1. InSbSe3, neutral Sb vacancy in a sheet, 20-atom cell, from the pure elements: DFT (r2SCAN) formation energy 2.20 eV